bixbyite indium sesquioxide [Ia-3, no. 206], vacancy on the indium sublattice next to the hydrogen interstitial, charge -1, spin 1/2, on the In site with 6 O at a mean 2.19 Å, about C1 symmetry, nucleus: In with 6 O at 2.06 to 2.29 Å, 2.29 Å from the atom with the most spin / PBEsol on HSE06 geometries (remark: this charge is never the stable one) / integrated spin magnetization in the atom's Voronoi volume: -0.005 electrons
BHOC(CF3)(CHC(CF3)(O)) adsorbed on Ir(111) / rev-vdW-DF2 (remark: this method missed its lab check; some starts fell apart, so it may be short-lived) / formation energy with respect to gaseous BH$_{3}$, H$_{2}$O, CH$_{4}$, HF and H$_{2}$: 6.22 eV
interstitial hydrogen near the SiO$_{2}$/Si(111) heterointerface, 9.0 Å into the Si from interface 2, bonded to 2 Si at charge +1, bonded to 1 Si at charge -1 / hybrid DFT (HSE06) (remark: one site in one model; shallow levels aren't counted) / stable charge state q for E$_{F}$ = E$_{V}$ (Si): 1 e / stable charge state at the Si CBM: -1 e
pristine Mo(110), C atom (in C6H5S; bonded to H and 2 C, and to Mo of the surface; C-C 1.43 to 1.44 Å, C-surface Mo 2.55 Å; one of 2 alike) of reacted PhSH (split into C6H5S (on Mo) and H (on Mo)), at a coverage of 0.89/nm² / RPBE ΔSCF on r2SCAN+rVV10 geometries (remark: not checked against measurements; other products may be lower) / core-level C 1s binding-energy shift (relative to C bonded to H and 2 C in gaseous PhSH, 1.39 and 1.40 Å from its heavy neighbours, after adding the adsorbate-free surface's work function): -1.09 eV
surface reaction Ru(PF$_{3}$)$_{5}$_ads → Ru(PF$_{3}$)$_{4}$_ads + PF$_{3}$_ads on Ru(0001) with an I precoverage of 2.5 × 10¹⁴ atoms/cm², slab area 1.59 × 10⁻¹⁴ cm² per cell / rev-vdW-DF2 (remark: this method missed its lab check on clean surfaces' barriers; the layer has a lower arrangement that the search missed; the search may have missed a lower arrangement of the layer; the saddle is mainly another motion than the bond's breaking; a reactant or product has no intact minimum; the clean surface's value is doubtful; further bonds break past the saddle) / transition-state destabilisation relative to the clean surface, both energies referenced to the gas (positive = less stable): -0.03 eV
elementary step SiCl$_{2}$N(C(CH$_{3}$)(NCH$_{3}$))(CH$_{3}$)* → SiCl$_{2}$* + Me-amd* on CoSi(100) with mixed Co/Si termination, Me-amd: N,N'-dimethylacetamidinate / harmonic transition-state theory on r2SCAN+rVV10//rev-vdW-DF2 (remark: the same calculation in rev-vdW-DF2 missed its lab check on barriers; the slab's lower magnetic state isn't used) / decadic logarithm of the forward rate coefficient in s⁻¹ at 200 °C: 6.2 / decadic logarithm of the forward rate coefficient in s⁻¹ at 300 °C: 7.4 / decadic logarithm of the forward rate coefficient in s⁻¹ at 400 °C: 8.2 / log10 of the reverse reaction rate per site in s⁻¹ at unit coverages and 300 °C: 6.9
B-Ta2O5 [C2/c], Mn on Ta's site / DD-RSH-CAM (remark: this method missed its lab check on levels) / zero-phonon line (ZPL) for hole capture at q = -3: 3.40 eV / Franck–Condon shift for hole capture at charge -3: 1.44 eV / avg. phonon energy (h⁺ capture at q = -3): 79 meV / lower-bound estimate of the Huang–Rhys parameter S for hole trapping in charge state -3: 18.2 / ΔE$_{b}$ (classical, nonradiative hole capture, q = -3): 0.67 eV / peak emission energy E$_{em}$ for hole capture at charge -3 (if radiative): 1.96 eV
first intermediate in the aqueous cleavage of the Ga-O bond of Ga(OH)2(H2O)-OGa(OH)2(H2O) (a cluster model of Ga2O3) by H2O2 (keeping its O-O bond), 3 further explicit waters, etchant at 1 mol/L, a path on which the metal first binds the new group; at this point: with the bond whole and a new group other than water on the metal / B3LYP-D4/C-PCM / Ga–O distance to the leaving group: 1.879 Å
germanium (Ge), titanium interstitial, lowest-energy configuration for each charge state / DD-r2SCAN / principal value of the isotropic elastic dipole tensor, P, for q = +1 and E$_{F}$ = E$_{VBM}$ (positive = expansive): 6.4 eV
trivalent silicon center bonded to two Si and one O near the interface of (001) silicon with a SiO$_{2}$ interlayer capped by HfO$_{2}$ (model 2), 0.5 Å into the Si from interface 1, the upper (001) face of Si against SiO2, total charge +1, reaction: Si-H + H on an anion → bare Si + H2 / DFT (r2SCAN) (remark: one path at one site in one model; the same calculation in HSE06 missed its lab check) / transition-state energy relative to the isolated neutral dangling bond, gas-phase H$_{2}$ and a hole at the Si valence-band maximum: 0.66 eV / ΔE of the final state (reference: dangling bond alone at q = 0, free H$_{2}$, one hole at the Si VBM): -0.07 eV
the aqueous cleavage of the Ge-O bond of GeH(GeH3)2-OH (a cluster model of germanium) by HCl, 3 further explicit waters, etchant at 1 mol/L, its parts already together, associative path / ωB97M-V/SMD//B3LYP-D4 (remark: this method missed its lab check) / Gibbs free energy of the reactant complex relative to the separated reactants at 25 °C: 5.1 kJ mol⁻¹ / free energy of TS1 with respect to the isolated reactants at 25 °C (Ge–Cl formation with 2 H transfers): 19.6 kJ mol⁻¹ / ΔG of the adduct intermediate with respect to the separate reactants at 25 °C: -12.0 kJ mol⁻¹ / product-complex free energy at 25 °C, referenced to the free reactants: -11.8 kJ mol⁻¹
zinc-blende GeSi, iron atom occupying a silicon lattice site, Δμ$_{i}$ = 0 for all elements, relative to the elemental phases / r2SCAN with HSE06 band edges (remark: not checked against measurements) / defect formation enthalpy with the Fermi energy at midgap: 2.15 eV / favored charge state for the Fermi level at the gap center: 0.00 e